First-principles data

| compound | symmetry | system | theory | lowest optical phonon at the zone centre (negative if imaginary) [cm⁻¹] |
|---|---|---|---|---|
| MgScPtAu | No. 216 | on the lattice of MgScPtCu | HISS | 80.33 |